Q: What does DFT-r2SCAN give for La5Ni2Au (I4/mcm, no. 140)?
A: The number of electrons in occupied 5d states per Au atom is 9.5 and the gold 5d band centre (filled states only, Fermi level at zero) is -4.74 eV.

Q: What does r²SCAN+rVV10 give for Ba3Ge2Bi2 (Immm)?
A: The number of electrons in occupied 5p states per Ba atom is 6.0, the barium 5p band centre (filled states only, Fermi level at zero) is -14.17 eV, the number of electrons in occupied 4s states per Ge atom is 1.7, the germanium 4s band centre (filled states only, Fermi level at zero) is -7.90 eV, the number of electrons in occupied 4p states per Ge atom is 3.1 and the germanium 4p band centre (filled states only, Fermi level at zero) is -2.43 eV.

Task: estimate the r²SCAN+U result for BaCuFeF7 (Cc).
Answer: number of electrons in occupied 5p states per Ba atom 6.0, VBM-referenced center of mass of the occupied Ba 5p partial DOS -9.74 eV, number of electrons in occupied 3d states per Cu atom 9.1, VBM-referenced center of mass of the occupied Cu 3d partial DOS -2.71 eV, number of electrons in occupied 3d states per Fe atom 5.5 and VBM-referenced center of mass of the occupied Fe 3d partial DOS -6.07 eV

Q: What does r²SCAN+rVV10 give for IrNb3S8 (C2/m)?
A: The number of electrons in occupied 5d states per Ir atom is 7.5, the iridium 5d band centre (filled states only, Fermi level at zero) is -3.86 eV, the number of electrons in occupied 4d states per Nb atom is 3.9, the number of electrons in occupied 3p states per S atom is 4.4 and the sulfur 3p band centre (filled states only, Fermi level at zero) is -3.83 eV.

Task: estimate the r²SCAN+rVV10 result for Pb2SnAt6 (C2/m, no. 12).
Answer: number of electrons in occupied 6s states per Pb atom 2.0, VBM-referenced center of mass of the occupied Pb 6s partial DOS -7.67 eV, number of electrons in occupied 6p states per Pb atom 1.7, VBM-referenced center of mass of the occupied Pb 6p partial DOS -3.04 eV, number of electrons in occupied 5s states per Sn atom 2.0 and VBM-referenced center of mass of the occupied Sn 5s partial DOS -5.74 eV

Q: What does r²SCAN+rVV10 give for Pb3O(BO3)F (Pbcm, no. 57)?
A: The number of electrons in occupied 6s states per Pb atom is 1.8, the VBM-referenced center of mass of the occupied Pb 6s partial DOS is -5.70 eV, the number of electrons in occupied 6p states per Pb atom is 1.0, the VBM-referenced center of mass of the occupied Pb 6p partial DOS is -3.10 eV, the number of electrons in occupied 2p states per B atom is 1.0 and the VBM-referenced center of mass of the occupied B 2p partial DOS is -4.74 eV.

Task: estimate the DFT-r2SCAN result for HfCr6Ga6 (Imm2).
Answer: number of electrons in occupied 4p states per Ga atom 2.3 and gallium 4p band centre (filled states only, Fermi level at zero) -3.16 eV

Q: What does r²SCAN+rVV10 give for C10H12Br2O2 (P-1, no. 2)?
A: The number of electrons in occupied 2p states per C atom is 2.7, the VBM-referenced center of mass of the occupied C 2p partial DOS is -5.54 eV, the number of electrons in occupied 1s states per H atom is 0.6, the VBM-referenced center of mass of the occupied H 1s partial DOS is -5.77 eV, the number of electrons in occupied 2p states per O atom is 4.1 and the VBM-referenced center of mass of the occupied O 2p partial DOS is -4.98 eV.

Task: estimate the DFT-r2SCAN result for ThMoB4 (Cmmm).
Answer: number of electrons in occupied 6d states per Th atom 2.5, thorium 6d band centre (filled states only, Fermi level at zero) -3.97 eV, number of electrons in occupied 5f states per Th atom 0.6, thorium 5f band centre (filled states only, Fermi level at zero) -2.44 eV, number of electrons in occupied 4d states per Mo atom 5.0 and molybdenum 4d band centre (filled states only, Fermi level at zero) -3.07 eV

Q: What does DFT-r2SCAN give for LaHO (P4/nmm, no. 129)?
A: The number of electrons in occupied 1s states per H atom is 1.2 and the VBM-referenced center of mass of the occupied H 1s partial DOS is -1.38 eV.

Task: estimate the DFT-r2SCAN result for MgNi3As2 (C2/m, no. 12).
Answer: number of electrons in occupied 3d states per Ni atom 8.9, nickel 3d band centre (filled states only, Fermi level at zero) -2.18 eV, number of electrons in occupied 4s states per As atom 1.7, arsenic 4s band centre (filled states only, Fermi level at zero) -12.36 eV, number of electrons in occupied 4p states per As atom 4.1 and arsenic 4p band centre (filled states only, Fermi level at zero) -4.80 eV

Q: What does DFT-r2SCAN give for Zn3Al7 (C2/m, no. 12)?
A: The number of electrons in occupied 3d states per Zn atom is 9.9, the zinc 3d band centre (filled states only, Fermi level at zero) is -7.94 eV, the number of electrons in occupied 3p states per Al atom is 2.4 and the aluminum 3p band centre (filled states only, Fermi level at zero) is -4.53 eV.

Task: estimate the DFT-r2SCAN result for Zr3Ta4 (I4/mmm, no. 139).
Answer: number of electrons in occupied 4d states per Zr atom 3.1, zirconium 4d band centre (filled states only, Fermi level at zero) -1.44 eV, number of electrons in occupied 5d states per Ta atom 4.0 and tantalum 5d band centre (filled states only, Fermi level at zero) -1.64 eV

Q: What does DFT-r2SCAN give for Sr3In2(SeO3)6 (R-3c, no. 167)?
A: The number of electrons in occupied 5s states per In atom is 0.5, the VBM-referenced center of mass of the occupied In 5s partial DOS is -5.60 eV, the number of electrons in occupied 5p states per In atom is 0.8, the VBM-referenced center of mass of the occupied In 5p partial DOS is -4.06 eV, the number of electrons in occupied 4p states per Se atom is 2.1 and the VBM-referenced center of mass of the occupied Se 4p partial DOS is -4.61 eV.

Task: estimate the r²SCAN+rVV10 result for CaMgSe2 (Cmcm, no. 63).
Answer: number of electrons in occupied 4p states per Se atom 5.4 and VBM-referenced center of mass of the occupied Se 4p partial DOS -1.83 eV

Q: What does r²SCAN+rVV10 give for GaC5NH5I3 (P-1, no. 2)?
A: The number of electrons in occupied 4p states per Ga atom is 1.6, the VBM-referenced center of mass of the occupied Ga 4p partial DOS is -4.78 eV, the number of electrons in occupied 2p states per C atom is 2.8, the VBM-referenced center of mass of the occupied C 2p partial DOS is -5.26 eV, the number of electrons in occupied 5p states per I atom is 5.3 and the VBM-referenced center of mass of the occupied I 5p partial DOS is -1.04 eV.

Q: What does r²SCAN+rVV10 give for CsK2CuS2 (Pnnm, no. 58)?
A: The number of electrons in occupied 3p states per S atom is 5.3 and the VBM-referenced center of mass of the occupied S 3p partial DOS is -1.65 eV.

Q: What does DFT-r2SCAN give for VFe2Pd8 (C2/m, no. 12)?
A: The number of electrons in occupied 3d states per V atom is 3.7, the vanadium 3d band centre (filled states only, Fermi level at zero) is -1.84 eV, the number of electrons in occupied 3d states per Fe atom is 6.4, the iron 3d band centre (filled states only, Fermi level at zero) is -3.87 eV, the number of electrons in occupied 4d states per Pd atom is 9.3 and the palladium 4d band centre (filled states only, Fermi level at zero) is -3.07 eV.

Q: What does r²SCAN+rVV10 give for CsRbMgBr4 (P21/m, no. 11)?
A: The number of electrons in occupied 5p states per Cs atom is 6.0, the VBM-referenced center of mass of the occupied Cs 5p partial DOS is -6.53 eV, the number of electrons in occupied 4p states per Rb atom is 6.0, the VBM-referenced center of mass of the occupied Rb 4p partial DOS is -9.16 eV, the number of electrons in occupied 4p states per Br atom is 5.7 and the VBM-referenced center of mass of the occupied Br 4p partial DOS is -1.02 eV.

Task: estimate the r²SCAN+U result for NaCaCoF6 (C2).
Answer: number of electrons in occupied 3d states per Co atom 6.6, VBM-referenced center of mass of the occupied Co 3d partial DOS -4.29 eV, number of electrons in occupied 2p states per F atom 5.7 and VBM-referenced center of mass of the occupied F 2p partial DOS -2.00 eV

Task: estimate the r²SCAN+rVV10 result for C18H10F2N2O4 (P-1, no. 2).
Answer: number of electrons in occupied 2p states per C atom 2.5, VBM-referenced center of mass of the occupied C 2p partial DOS -5.50 eV, number of electrons in occupied 1s states per H atom 0.6, VBM-referenced center of mass of the occupied H 1s partial DOS -6.25 eV, number of electrons in occupied 2p states per O atom 4.6 and VBM-referenced center of mass of the occupied O 2p partial DOS -4.50 eV

Q: What does r²SCAN+rVV10 give for C4H11GaN2S2 (P21/c, no. 14)?
A: The number of electrons in occupied 2p states per N atom is 3.5, the VBM-referenced center of mass of the occupied N 2p partial DOS is -6.20 eV, the number of electrons in occupied 1s states per H atom is 0.6, the VBM-referenced center of mass of the occupied H 1s partial DOS is -6.09 eV, the number of electrons in occupied 4s states per Ga atom is 0.9 and the VBM-referenced center of mass of the occupied Ga 4s partial DOS is -6.78 eV.

Task: estimate the DFT-r2SCAN result for Ta9O21(AsO4) (I-4, no. 82).
Answer: number of electrons in occupied 5d states per Ta atom 2.3, VBM-referenced center of mass of the occupied Ta 5d partial DOS -3.76 eV, number of electrons in occupied 4s states per As atom 0.5, VBM-referenced center of mass of the occupied As 4s partial DOS -8.73 eV, number of electrons in occupied 4p states per As atom 1.1 and VBM-referenced center of mass of the occupied As 4p partial DOS -4.98 eV

Task: estimate the r²SCAN+U result for NiMnP2O7 (C2, no. 5).
Answer: number of electrons in occupied 3d states per Ni atom 8.2, VBM-referenced center of mass of the occupied Ni 3d partial DOS -3.11 eV, number of electrons in occupied 3d states per Mn atom 5.2, VBM-referenced center of mass of the occupied Mn 3d partial DOS -2.13 eV, number of electrons in occupied 3p states per P atom 1.1 and VBM-referenced center of mass of the occupied P 3p partial DOS -6.64 eV

Q: What does DFT-r2SCAN give for La6PtAg (I4/mmm, no. 139)?
A: The number of electrons in occupied 4d states per Ag atom is 9.7 and the silver 4d band centre (filled states only, Fermi level at zero) is -5.29 eV.

Q: What does DFT-r2SCAN give for YCu2ZnGa (Imm2, no. 44)?
A: The number of electrons in occupied 4d states per Y atom is 2.2, the yttrium 4d band centre (filled states only, Fermi level at zero) is -2.26 eV, the number of electrons in occupied 3d states per Cu atom is 9.7, the copper 3d band centre (filled states only, Fermi level at zero) is -3.16 eV, the number of electrons in occupied 3d states per Zn atom is 9.9 and the zinc 3d band centre (filled states only, Fermi level at zero) is -7.40 eV.

Task: estimate the DFT-r2SCAN result for Y2Pd2Ga3 (C2/m).
Answer: number of electrons in occupied 4d states per Y atom 2.0, yttrium 4d band centre (filled states only, Fermi level at zero) -2.28 eV, number of electrons in occupied 4d states per Pd atom 9.2, palladium 4d band centre (filled states only, Fermi level at zero) -3.58 eV, number of electrons in occupied 4s states per Ga atom 1.1 and gallium 4s band centre (filled states only, Fermi level at zero) -6.75 eV

Q: What does DFT-r2SCAN give for AgInHfS4 (Imma, no. 74)?
A: The number of electrons in occupied 3p states per S atom is 4.7 and the VBM-referenced center of mass of the occupied S 3p partial DOS is -2.71 eV.

Q: What does r²SCAN+rVV10 give for Sr2GaAsSe5 (Cmc21, no. 36)?
A: The number of electrons in occupied 4p states per Se atom is 4.8 and the VBM-referenced center of mass of the occupied Se 4p partial DOS is -2.23 eV.

Task: estimate the r²SCAN+rVV10 result for Ba4SbPCl2 (P2/m, no. 10).
Answer: number of electrons in occupied 5p states per Ba atom 6.0, VBM-referenced center of mass of the occupied Ba 5p partial DOS -13.26 eV, number of electrons in occupied 5s states per Sb atom 1.8, VBM-referenced center of mass of the occupied Sb 5s partial DOS -7.39 eV, number of electrons in occupied 5p states per Sb atom 5.0 and VBM-referenced center of mass of the occupied Sb 5p partial DOS -0.58 eV

Q: What does r²SCAN+rVV10 give for C11H14BrNO2 (P-1)?
A: The number of electrons in occupied 2p states per C atom is 2.8, the VBM-referenced center of mass of the occupied C 2p partial DOS is -4.44 eV, the number of electrons in occupied 1s states per H atom is 0.7, the VBM-referenced center of mass of the occupied H 1s partial DOS is -5.33 eV, the number of electrons in occupied 2p states per O atom is 4.8 and the VBM-referenced center of mass of the occupied O 2p partial DOS is -2.94 eV.

Task: estimate the r²SCAN+U result for åkermanite-type Ba2CoGe2O7.
Answer: number of electrons in occupied 5p states per Ba atom 5.9, VBM-referenced center of mass of the occupied Ba 5p partial DOS -11.24 eV, number of electrons in occupied 3d states per Co atom 7.2, VBM-referenced center of mass of the occupied Co 3d partial DOS -2.50 eV, number of electrons in occupied 4s states per Ge atom 0.5 and VBM-referenced center of mass of the occupied Ge 4s partial DOS -7.64 eV